AlN (Fm3̄m, no. 225), -1% uniaxial strain along [111]
functional: PBEsol+D3
strain energy per atom: 1.788 meV atom⁻¹
uniaxial stress (tension positive): -7.043 GPa

N₅Ti₄Zr (R3̄m, no. 166), -1% uniaxial strain along [0001]
functional: PET-OMat-S (machine-learned potential)
strain energy per atom: 1.010 meV atom⁻¹
uniaxial stress (tension positive): -3.196 GPa

HfN₂Ti (P6̄m2, no. 187), -3% biaxial strain in the (10-10) plane
functional: CHGNet 0.3.0 (machine-learned potential)
strain energy per atom: 26.81 meV atom⁻¹
mean in-plane stress σ∥ (positive = tensile): -13.38 GPa

AsClCuIn (I2₁2₁2₁, no. 24), -1% biaxial strain in the (100) plane
functional: PBEsol
strain energy per atom: 0.844 meV atom⁻¹
mean in-plane stress σ∥ (positive = tensile): -0.452 GPa

half-Heusler ScAuSn (F-43m), -1.5% uniaxial strain along [001]
functional: CHGNet 0.3.0+D3(BJ) (machine-learned potential)
strain energy per atom: 0.226 meV atom⁻¹
uniaxial stress (tension positive): -0.281 GPa

MoS₄W (P6̄m2, no. 187), +2% uniaxial strain along [1-100]
functional: GFN1-xTB (tight binding)
remark: doubtful: it relaxed to a cell whose proportions differ from the given one's by over 8%
strain energy per atom: 3.447 meV atom⁻¹
uniaxial stress (tension positive): 3.139 GPa

O₄TiZr (I4̄m2, no. 119), -0.5% uniaxial strain along [110]
functional: rigid-ion Morse (force field)
strain energy per atom: 0.197 meV atom⁻¹
uniaxial stress (tension positive): -0.971 GPa

La2Ni4Zn3Ge3 (P6/mmm), +2.4% biaxial strain in the (0001) plane
functional: SevenNet-0 (machine-learned potential)
strain energy per atom: 8.003 meV atom⁻¹
mean in-plane stress σ∥ (positive = tensile): 2.988 GPa

S₂W, 2D form, +1% biaxial strain in its plane
functional: Stillinger-Weber (force field)
strain energy per atom: 2.698 meV atom⁻¹
mean in-plane 2D stress (positive = tensile): 1.494 N/m

Hg₂STe (P4̄m2, no. 115), +0.5% biaxial strain in the (001) plane
functional: r²SCAN
strain energy per atom: 0.188 meV atom⁻¹
mean in-plane stress σ∥ (positive = tensile): 0.196 GPa

N₈Si₅Zr (I4̄, no. 82), +1.6% uniaxial strain along [100]
functional: PET-OMAD-S (machine-learned potential)
strain energy per atom: -0.643 meV atom⁻¹
uniaxial stress (tension positive): -0.740 GPa

AlBr₂Cl₂Cu (Cm, no. 8), -2% uniaxial strain along [010]
functional: PBE+D3(BJ)
strain energy per atom: 2.211 meV atom⁻¹
uniaxial stress (tension positive): -1.494 GPa

MgO₄Zn₃ (I4̄2m, no. 121), +2.4% biaxial strain in the (001) plane, other dimensions held
functional: rigid-ion Morse (force field)
strain energy per atom: 11.70 meV atom⁻¹
mean in-plane stress σ∥ (positive = tensile): 6.265 GPa

CdF₆Li₂Zn (R3, no. 146), +1.6% uniaxial strain along [11-20]
functional: WC
strain energy per atom: 0.673 meV atom⁻¹
uniaxial stress (tension positive): 1.239 GPa

wurtzite GaN, +1.5% biaxial strain in the (0001) plane
functional: GFN1-xTB (tight binding)
strain energy per atom: 3.798 meV atom⁻¹
mean in-plane stress σ∥ (positive = tensile): 3.058 GPa

CdS₅Sn₄ (I4/mmm, no. 139), -0.75% biaxial strain in the (001) plane
functional: MACE-MPA-0 (machine-learned potential)
strain energy per atom: 0.854 meV atom⁻¹
mean in-plane stress σ∥ (positive = tensile): -0.713 GPa

Co₃Fe₄Pt (Cmmm, no. 65), +2% uniaxial strain along [010], other dimensions held
functional: MACE-MPA-0 (machine-learned potential)
strain energy per atom: 3.939 meV atom⁻¹
uniaxial stress (tension positive): 4.988 GPa

BSb, 2D form, -1% biaxial strain in its plane
functional: PBEsol
strain energy per atom: 5.096 meV atom⁻¹
mean in-plane 2D stress (positive = tensile): -1.414 N/m

FeMnNi₂ (I4̄m2, no. 119), +2.4% biaxial strain in the (001) plane
functional: CHGNet 0.3.0 (machine-learned potential)
remark: not the ground state; doubtful: it relaxed to a cell whose proportions differ from the given one's by over 8%
strain energy per atom: 2.633 meV atom⁻¹
mean in-plane stress σ∥ (positive = tensile): 1.415 GPa

CsCl-type AlRu, +2.4% biaxial strain in the (001) plane
functional: MACE-MPA-0 (machine-learned potential)
strain energy per atom: 18.58 meV atom⁻¹
mean in-plane stress σ∥ (positive = tensile): 8.725 GPa

TiWO5 (Amm2), +1.6% uniaxial strain along [010]
functional: MACE-MPA-0 (machine-learned potential)
strain energy per atom: 2.763 meV atom⁻¹
uniaxial stress (tension positive): 4.024 GPa

high quartz (O₂Si), -1.5% uniaxial strain along [1-100]
functional: Tersoff (force field)
strain energy per atom: 0.848 meV atom⁻¹
uniaxial stress (tension positive): -1.246 GPa

BiCuOTe (P4/nmm, no. 129), +2% biaxial strain in the (100) plane, other dimensions held
functional: PBEsol
strain energy per atom: 7.250 meV atom⁻¹
mean in-plane stress σ∥ (positive = tensile): 3.047 GPa

Cu₃Ni₂ (C2/m, no. 12), -1% uniaxial strain along [100]
functional: EAM (force field)
strain energy per atom: 0.849 meV atom⁻¹
uniaxial stress (tension positive): -2.378 GPa